{"formula": "V_O near the interface of an amorphous Al2O3 layer on bixbyite In2O3(001)", "case": "5.1 Å into the amorphous Al2O3 from interface 2, at a site bonded to 3 Al", "xc": "HISS", "remark": "one site in one model; one charge is only metastable; a nearby site is lower; a lower state of another sort isn't counted; the defect moves or rebonds away from this site; a lower structure may be missing; the same calculation in HSE06 missed its lab check", "ε(+2/+1) relative to the valence band maximum of bixbyite In2O3 [eV]": 5.21, "ε(+2/0) relative to the valence band maximum of bixbyite In2O3 [eV]": 4.83}